formula & symmetry & functional & result & experiment \\
\hline
CsCl-type AlIr & - & r²SCAN & density 13.58 g/cm³; energy above competing phases -132 meV/atom; cohesive energy 6.40 eV/atom; states at Fermi level 0.18 per eV per atom & density = 13.709 g/cm³ (X-ray) \\
FrSbO3 & P-31c & HSE06+D3 & formation energy -1.60 eV/atom & - \\
Pt$_{2}$U & I4/mmm, #139 & r²SCAN & magnetic moment 0.00 μB/atom & - \\
lithium hexafluorobismuthate & R$\bar{3}$, #148 & G0W0 from r²SCAN & calculated band gap by G0W0 7.04 eV & - \\